We ran HSE06+D3 on In2C3Te3 in P3m1, trigonal (temperature: 300) and found that its lattice thermal conductivity in its best direction at 300 K by the Boltzmann equation in HSE06 is 85.52 W/(m K), its mean lattice thermal conductivity with one isotope of each element at 300 K by the Boltzmann equation in HSE06 is 61.47 W/(m K), its share of the heat-carrying phonons' scattering that is by four-phonon collisions at 300 K by the Boltzmann equation in HSE06 is 3.6 %, its free path beyond which half of the heat is carried at 300 K by the Boltzmann equation in HSE06 is 133.3 nm, its lattice thermal conductivity along a at 300 K by the Boltzmann equation in HSE06 is 85.52 W/(m K) and its lattice thermal conductivity along b at 300 K by the Boltzmann equation in HSE06 is 85.52 W/(m K).